DFT results

| Crystal | Symmetry | System | Theory | Paramagnet's gap by DMFT [eV] | Paramagnet's largest lasting local moment along one axis by DMFT [μB] | Largest instantaneous local moment along one axis by DMFT [μB] |
|---|---|---|---|---|---|---|
| Sr6Co4O13 | Cmmm, #65 | double counting: following, kelvin: 600 | PBEsol+DMFT at 600 K, paramagnetic | 0.0 | 3.32 | 3.43 |